Formula & Symmetry & Theory & Result \\
\hline
CrCs$_{3}$O$_{8}$ & I$\bar{4}$2m & PBEsol+DMFT & calculated electronic band gap 1.82 eV \\
Ru$_{3}$Si & Fm$\bar{3}$m & r2SCAN+rVV10 & atomic volume 13.5 A^3/atom \\